First-principles data

| formula | symmetry | system | functional | remark | result |
|---|---|---|---|---|---|
| S2TeZn3 | I-4m2, no. 119 | -4.5% (001) biaxial strain, out-of-plane dimension fixed | PBE | without LO-TO splitting | highest zone-center phonon 329 cm-1 |
| cubic double perovskite MoO6Sr2Zn | - | +2% strain along [001], no Poisson relaxation | HSE03 | - | calculated smallest direct gap 3.514 eV |
| HfVTiN3 | P-3m1 | P-3m1 order with 0% unlike pairs | PBE | doubtful: it includes the strain energy of another functional's geometry | energy relative to the P3m1 order 5.181 meV/atom |
| BNbO4 | I41/amd | - | PBEsol | - | calculated smallest direct gap 2.794 eV |